First-principles data

In the lab, VN (NaCl type, Fm-3m) shows a band gap of 0 eV (a metal, no gap). HSE06 predicts that VN in I4_1md, #109 has a theoretical minimum direct band gap of 0.61 eV, a theoretical band gap in the presence of spin-orbit coupling of 0.34 eV and a theoretical SOC-corrected minimum direct gap of 0.55 eV. r²SCAN+rVV10 predicts that C13H16N4O3 in P-1, #2 has a theoretical minimum direct band gap of 3.97 eV. HSE06 gives SBr3Cl in Pmn2_1, #31 a theoretical minimum direct band gap of 3.22 eV and a theoretical band gap in the presence of spin-orbit coupling of 2.85 eV. r²SCAN+rVV10 predicts that MgSrBaCl6 in P-31c, #163 has a theoretical minimum direct band gap of 5.95 eV. HSE06 predicts that SrVAsO6 in P-31c has a theoretical minimum direct band gap of 3.19 eV and a theoretical band gap in the presence of spin-orbit coupling of 3.15 eV. HSE06 gives C14H28N2O6 in P-1, #2 a theoretical minimum direct band gap of 6.84 eV and a theoretical band gap in the presence of spin-orbit coupling of 6.81 eV. HSE06 gives SrIn2As2O7 in R32 a theoretical minimum direct band gap of 4.29 eV and a theoretical band gap in the presence of spin-orbit coupling of 4.29 eV. HSE06 predicts that VKP2S7 in C2, #5 has a theoretical minimum direct band gap of 2.45 eV. GW (G0W0 from r²SCAN) predicts that Bi2O6S in C2/c, #15 has a theoretical minimum direct band gap of 4.73 eV, a spectral weight of the quasiparticle peak at the VBM of 0.79, a QP renormalization factor Z_CBM of 0.83, a theoretical band gap in the presence of spin-orbit coupling of 3.95 eV and a theoretical SOC-corrected minimum direct gap of 4.35 eV. HSE06 gives CaTl2Cl3F in Immm, #71 a theoretical minimum direct band gap of 4.03 eV, a theoretical band gap in the presence of spin-orbit coupling of 3.71 eV and a theoretical SOC-corrected minimum direct gap of 3.78 eV. HSE06 predicts that CeSrNa2Cl8 in P2/m, #10 has a theoretical minimum direct band gap of 2.08 eV and a theoretical band gap in the presence of spin-orbit coupling of 1.99 eV. r²SCAN gives Zr2AmF12 in C2/m, #12 a theoretical minimum direct band gap of 0.70 eV and a theoretical band gap in the presence of spin-orbit coupling of 0.58 eV. HSE06 predicts that Au2SrSe2 in I4_1/amd, #141 has a theoretical minimum direct band gap of 2.50 eV, a theoretical band gap in the presence of spin-orbit coupling of 2.05 eV and a theoretical SOC-corrected minimum direct gap of 2.23 eV. HSE06 gives La2NCl2F in Ibam, #72 a theoretical minimum direct band gap of 3.81 eV and a theoretical band gap in the presence of spin-orbit coupling of 3.74 eV. HSE06 gives C16H22N10O10 in P-1 a theoretical minimum direct band gap of 3.90 eV and a theoretical band gap in the presence of spin-orbit coupling of 3.87 eV. HSE06 predicts that V2U5K6O23 in P2_1/c, #14 has a theoretical minimum direct band gap of 3.78 eV and a theoretical band gap in the presence of spin-orbit coupling of 3.41 eV. HSE06 gives YGd2N3 in P-3m1, #164 a theoretical minimum direct band gap of 0.79 eV. HSE06 gives HgAgLiCl4 in Imma, #74 a theoretical minimum direct band gap of 2.47 eV, a theoretical band gap in the presence of spin-orbit coupling of 2.44 eV and a theoretical SOC-corrected minimum direct gap of 2.44 eV. Measurements on AlAgO2 (orthorhombic β, Pna21) find a band gap of 2.95 eV. HSE06 predicts that 2H delafossite AlAgO2 has a theoretical minimum direct band gap of 4.09 eV and a theoretical band gap in the presence of spin-orbit coupling of 2.83 eV. HSE06 gives CuCrAsO6 in P42nm a theoretical minimum direct band gap of 1.59 eV. HSE06 predicts that CeNF in R-3m has a theoretical minimum direct band gap of 2.17 eV and a theoretical band gap in the presence of spin-orbit coupling of 2.03 eV. HSE06 gives KAsO3 in P-1 a theoretical minimum direct band gap of 5.37 eV and a theoretical band gap in the presence of spin-orbit coupling of 5.37 eV. HSE06 predicts that VCe2Na3Se6 in C2/m, #12 has a theoretical minimum direct band gap of 1.79 eV. r²SCAN+U predicts that RbV2P3O12 in C2, #5 has a theoretical minimum direct band gap of 1.04 eV.